Computed values

When orthorhombic Pt3Pd4Mo (#59) is calculated with DFT-r2SCAN, the mean Mo Bader volume is 12.4 Å3, the mean Pd Bader volume is 14.9 Å3 and the mean Pt Bader volume is 16.1 Å3.
When CsCuTe3 (C2/c) is calculated with r2SCAN+rVV10, the mean Cs Bader volume is 37.4 Å3, the mean Cu Bader volume is 18.1 Å3 and the mean Te Bader volume is 39.8 Å3.
We ran DFT-r2SCAN on trigonal IrScCaO6 (#163) and found that its mean Ca Bader volume is 12.2 Å3, its mean Sc Bader volume is 8.4 Å3, its mean Ir Bader volume is 10.1 Å3 and its mean O Bader volume is 14.5 Å3.
We ran DFT-r2SCAN on tetragonal CrZr4 (#87) and found that its mean Zr Bader volume is 21.4 Å3 and its mean Cr Bader volume is 22.9 Å3.
When orthorhombic BiCa2Na3O6 (#70) is calculated with DFT-r2SCAN, the mean Na Bader volume is 8.3 Å3, the mean Ca Bader volume is 11.6 Å3, the mean Bi Bader volume is 12.9 Å3 and the mean O Bader volume is 16.5 Å3.
When hexagonal Ga3Au2PtMg3 (#189) is calculated with DFT-r2SCAN, the mean Mg Bader volume is 6.0 Å3, the mean Pt Bader volume is 26.0 Å3, the mean Au Bader volume is 30.6 Å3 and the mean Ga Bader volume is 17.1 Å3.
We ran r2SCAN+rVV10 on tetragonal BiPt2La2 (#127) and found that its mean La Bader volume is 20.9 Å3, its mean Pt Bader volume is 26.1 Å3 and its mean Bi Bader volume is 31.6 Å3.
We ran DFT-r2SCAN on hexagonal In2Y (#191) and found that its mean Y Bader volume is 18.6 Å3 and its mean In Bader volume is 28.4 Å3.